When the reaction Hf* + 4 F* + CO(g) → Hf vacancy + HfF4(CO)(g) at a top Hf atom (originally bonded to 6 F) on HfF4(100) (1.52 nm² cell) is calculated with rev-vdW-DF2//r²SCAN+rVV10 (remark: not checked against measurements), the ΔE_rxn per atom removed (overall reaction) is 2.41 eV. When the etch reaction 1/2 Al2O3(s) + 3 HCl(g) + 2 CO(g) → AlCl3(CO)2(g) + 1.5 H2O(g) of solid Al2O3 (R-3c) is calculated with ωB97M-V//r²SCAN+rVV10 (remark: only r2SCAN+rVV10 has a lab check's verdict; the last uptake includes an O atom's return to its site), the ΔE_rxn per atom removed (overall reaction) is 0.90 eV. We ran rev-vdW-DF2//r²SCAN+rVV10 on the reaction Hf* + 4 F* + 2 PMe3(g) → Hf vacancy + HfF4(PMe3)2(g) at a top Hf atom (originally bonded to 6 F) on HfF4(100) facet (1.52 nm² slab cell) (remark: not checked against measurements) and found that its ΔE_rxn per atom removed (overall reaction) is 1.19 eV. When the etch reaction ZnF2(s) + HNMe2(g) → ZnF(NMe2)(g) + HF(g) of solid ZnF2 (P42/mnm) is calculated with r²SCAN+rVV10, the ΔE_rxn per atom removed (overall reaction) is 3.42 eV. When the reaction Ga* + 3 F* + 3 Al(CH3)3(g) → Ga vacancy + Ga(CH3)3(g) + 3 AlF(CH3)2(g) at a top Ga atom (originally bonded to 6 F) on GaF3(01-12) (6-fold coordinated site) (2.01 nm² slab cell) is calculated with HSE06-D3(BJ)//r²SCAN+rVV10 (remark: r2SCAN+rVV10 missed its lab check on which materials etch), the ΔE_rxn per atom removed (overall reaction) is 0.68 eV. When the reaction Sn* + 4 F* + 4 Hhfac(g) → Sn vacancy + Sn(hfac)4(g) + 4 HF(g) at a top Sn atom (originally bonded to 5 O and 1 F) on rutile-structured SnO2(110) after surface fluorination to 9.3 F/nm² (1.29 nm² slab cell) is calculated with rev-vdW-DF2//r²SCAN+rVV10 (remark: r2SCAN+rVV10 missed its lab check on which materials etch; sensitive to the slab's thickness; the last uptake includes an O atom's return to its site), the ΔE_rxn per atom removed (overall reaction) is 4.65 eV. We ran rev-vdW-DF2//r²SCAN+rVV10 on the reaction Sn* + 4 F* + pyridine(g) → Sn vacancy + SnF4(py)(g) (py = pyridine) at a top Sn atom (originally bonded to 6 F) on SnF4(001) facet (1.65 nm² slab cell) (remark: not checked against measurements) and found that its ΔE_rxn per atom removed (overall reaction) is 1.99 eV. We ran RPBE//r²SCAN+rVV10 on the reaction Al* + 3 F* + 2 Sn(acac)2(g) → Al vacancy + AlF(acac)2(g) + 2 SnF(acac)(g) at a top Al atom (originally bonded to 5 F) on α-AlF3(11-20) (1.39 nm² cell) (remark: r2SCAN+rVV10 missed its lab check on which materials etch) and found that its ΔE_rxn per atom removed (overall reaction) is 0.59 eV. When the reaction Y* + 3 F* + 2 Ga(NMe2)3(g) → Y vacancy + YF(NMe2)2(g) + 2 GaF(NMe2)2(g) at a top Y atom (originally bonded to 8 F) on YF3(010) (1.66 nm² cell) is calculated with ωB97M-V//r²SCAN+rVV10 (remark: r2SCAN+rVV10 missed its lab check on which materials etch), the ΔE_rxn per atom removed (overall reaction) is 8.16 eV. We ran HSE06-D3(BJ)//r²SCAN+rVV10 on the reaction Sc* + 3 F* + Al(CH3)3(g) → Sc vacancy + ScF2(CH3)(g) + AlF(CH3)2(g) at a top Sc atom (originally bonded to 6 F) on ScF3(100) (6-fold coordinated site) (1.62 nm² slab cell) (remark: r2SCAN+rVV10 missed its lab check on which materials etch; includes a rearrangement of the surface; the vacancy's form may be peculiar to r2SCAN+rVV10) and found that its ΔE_rxn per atom removed (overall reaction) is 5.56 eV. When the reaction Hf* + 4 F* + 3 Sn(acac)2(g) → Hf vacancy + HfF(acac)3(g) + 3 SnF(acac)(g) at a top Hf atom (originally bonded to 5 F and 1 O) on amorphous HfO2 film surface carrying 6.7 fluorine atoms per nm² (1.19 nm² slab cell) is calculated with rev-vdW-DF2//r²SCAN+rVV10 (remark: r2SCAN+rVV10 missed its lab check on which materials etch; one patch of a glass that a learned potential made; the surface is metastable, as it has a lower form), the ΔE_rxn per atom removed (overall reaction) is 2.63 eV. We ran HSE06-D3(BJ)//r²SCAN+rVV10 on the reaction Mg* + 2 Cl* + 2 CH3CN(g) → Mg vacancy + MgCl2(CH3CN)2(g) at a top Mg atom (originally bonded to 5 Cl) on MgCl2(10-14) facet (1.56 nm² slab cell) (remark: not checked against measurements) and found that its ΔE_rxn per atom removed (overall reaction) is 1.57 eV. We ran r²SCAN+rVV10 on the etch reaction 1/2 Ga2O3(s) + 3 HCOOH(g) → Ga(HCOO)3(g) + 1.5 H2O(g) of solid Ga2O3 (C2/m) and found that its ΔE_rxn per atom removed (overall reaction) is 0.48 eV. We ran r²SCAN+rVV10 on the etch reaction Cu(s) + HBr(g) + PMe3(g) → CuBr(PMe3)(g) + 0.5 H2(g) of elemental Cu in bulk form (Fm-3m) and found that its ΔE_rxn per atom removed (overall reaction) is -0.38 eV. When the etch reaction InF3(s) + H(Me2amd)(g) → InF2(Me2amd)(g) + HF(g) (Me2amd = N,N'-dimethylacetamidinate) of bulk InF3 (R-3c) is calculated with rev-vdW-DF2//r²SCAN+rVV10 (remark: only r2SCAN+rVV10 has a lab check's verdict), the ΔE_rxn per atom removed (overall reaction) is 2.23 eV. When the reaction Zr* + 4 F* + CH3OH(g) → ZrF3(OCH3)(g) + HF(g) at the added Zr atom (originally bonded to 6 F) on β-ZrF4(100) with one added ZrF4 unit (1.54 nm² cell) is calculated with RPBE//r²SCAN+rVV10 (remark: r2SCAN+rVV10 missed its lab check on which materials etch), the ΔE_rxn per atom removed (overall reaction) is 0.21 eV. We ran r²SCAN+rVV10 on the etch reaction LaF3(s) + CH3SH(g) → LaF2(SCH3)(g) + HF(g) of solid LaF3 (P-3c1) and found that its ΔE_rxn per atom removed (overall reaction) is 5.52 eV. When the reaction Zn* + 2 F* + 2 NH3(g) → Zn vacancy + ZnF2(NH3)2(g) at a top Zn atom (originally bonded to 4 F and 1 O) on surface-fluorinated wurtzite ZnO(10-10), θ(F) = 11.9 nm⁻² (1.34 nm² slab cell) is calculated with ωB97M-V//r²SCAN+rVV10 (remark: not checked against measurements; the surface is metastable, as it has a lower form), the ΔE_rxn per atom removed (overall reaction) is 0.94 eV. When the etch reaction CuCl2(s) + NMe3(g) → CuCl2(NMe3)(g) of bulk CuCl2 (C2/m) is calculated with HSE06-D3(BJ)//r²SCAN+rVV10 (remark: only r2SCAN+rVV10 has a lab check's verdict), the ΔE_rxn per atom removed (overall reaction) is 0.58 eV. We ran rev-vdW-DF2//r²SCAN+rVV10 on the reaction Zr* + 4 Hhfac(g) → Zr vacancy holding 4 H + Zr(hfac)4(g) at a top Zr atom (originally bonded to 6 O) on bare monoclinic ZrO2(-111) (1.33 nm² cell) (remark: r2SCAN+rVV10 missed its lab check on which materials etch) and found that its ΔE_rxn per atom removed (overall reaction) is -2.63 eV. When the etch reaction Rh(s) + Hacac(g) → Rh(acac)(g) + 0.5 H2(g) of bulk Rh (Fm-3m) is calculated with rev-vdW-DF2//r²SCAN+rVV10 (remark: only r2SCAN+rVV10 has a lab check's verdict; another spin state is close in energy), the ΔE_rxn per atom removed (overall reaction) is 4.06 eV. When the reaction In* + 3 F* + 2 HNMe2(g) → In vacancy + InF(NMe2)2(g) + 2 HF(g) at a top In atom (originally bonded to 3 O and 3 F) on fluorinated bixbyite In2O3(111), with 3.4 F per nm² (1.78 nm² cell) is calculated with HSE06-D3(BJ)//r²SCAN+rVV10 (remark: r2SCAN+rVV10 missed its lab check on which materials etch), the ΔE_rxn per atom removed (overall reaction) is 7.01 eV. We ran rev-vdW-DF2//r²SCAN+rVV10 on the reaction Al* + 3 F* + HNMe2(g) → Al vacancy + AlF2(NMe2)(g) + HF(g) at a top Al atom (originally bonded to 4 F and 2 O) on a-AlOF (after surface restructuring, in a cell of 1.39 nm²) (remark: r2SCAN+rVV10 missed its lab check on which materials etch; one site of one small amorphous model) and found that its ΔE_rxn per atom removed (overall reaction) is 5.51 eV. We ran rev-vdW-DF2//r²SCAN+rVV10 on the etch reaction CuI(s) + pyridine(g) → CuI(py)(g) (py = pyridine) of bulk CuI (F-43m) (remark: only r2SCAN+rVV10 has a lab check's verdict) and found that its ΔE_rxn per atom removed (overall reaction) is 0.36 eV.